B1-phase Al0.75Sc0.25N with Zr occupying 12.5% of the cation sites and 4.17% of the cation sites vacant for charge compensation, stress-free, one quasi-random Al28Sc12Zr6N48 cell; r2SCAN+rVV10 (remark: not checked against measurements); lattice constant a 4.265 Å
N at the (10-12)[1-210] symmetric tilt grain boundary in hcp Ru, one solute atom per 0.69 nm²; r2SCAN meta-GGA (remark: this method missed its lab check); segregation energy from an interstitial site in bulk Ru (negative if bound) (most stable site) -1.08 eV
freestanding polar orthorhombic (Pmn2_1) HfO2 (101) slab with 6 cation layers, indexed on a 3.4 × 5.1 × 3.8 Å cell, 1×2 cell, with 1 × (O²⁻ added on the positive face and O²⁻ taken off on the negative face) per 52 Å² cell; r2SCAN on r2SCAN+rVV10 geometries (remark: not checked against measurements; it may have no barrier to the lower form; only metastable); vacuum level at the polarization's positive face minus that at its negative face 0.54 eV
gas-phase reaction SiCl3(CH2CH2CH3) + Si(NH2)4 → Si(NH2)3(NHSiCl2(CH2CH2CH3)) + HCl, second reactant: a molecular model of an amino group; surface modeled: silicon nitride; ωB97M-V//ωB97X-D3(BJ) (remark: not checked against measurements); reaction enthalpy at 298 K 3.3 kJ/mol; Gibbs energy of reaction at 100 °C and 1 bar 13.3 kJ/mol; Gibbs energy of reaction at 200 °C and 1 bar 16.7 kJ/mol; Gibbs energy of reaction at 300 °C and 1 bar 20.2 kJ/mol; Gibbs energy of reaction at 400 °C and 1 bar 23.6 kJ/mol